DFT-HSE06 run on cubic AlNiP in F-43m finished: electronic density of states near the Fermi level (within about 0.2 eV) = 0.110 states/eV per atom
rev-vdW-DF2 run on L12 Al3Ti (111) surface in Pm-3m, 9.1 Å slab finished: electronic density of states near the Fermi level (within about 0.2 eV) = 0.406 states/eV per atom
DFT-PBEsol run on tetragonal AlCoY2 in P4/mmm finished: electronic density of states near the Fermi level (within about 0.2 eV) = 0.513 states/eV per atom, mean Fermi velocity ⟨vF⟩ = 3.742 10⁵ m/s, spin polarization near the Fermi level = 7.50 %, largest on-site spin moment = 0.873 μ_B
BEEF-vdW run on orthorhombic WTi (110) surface in Cmme, 5.1 Å slab finished: electronic density of states near the Fermi level (within about 0.2 eV) = 1.592 states/eV per atom
r2SCAN+D3(BJ)+SOC run on trigonal HfSc3C2S2 in P3m1 finished: electronic density of states near the Fermi level (within about 0.2 eV) = 0.258 states/eV per atom
SOGGA run on trigonal Mn3Cr2V4 (10-11) surface in P-3m1, 12.6 Å slab finished: electronic density of states near the Fermi level (within about 0.2 eV) = 0.867 states/eV per atom
DFT-r2SCAN run on rhombohedral NbTa2P3 (10-10) surface in R32, 9.9 Å slab (remark: doubtful: the average over energy may be far from the value at the Fermi level itself, and can even change the other way) finished: electronic density of states near the Fermi level (within about 0.2 eV) = 0.452 states/eV per atom
r2SCAN+SOC run on tetragonal PdIr2Ti3 (101) surface in P4/mmm, 11.1 Å slab finished: electronic density of states near the Fermi level (within about 0.2 eV) = 0.784 states/eV per atom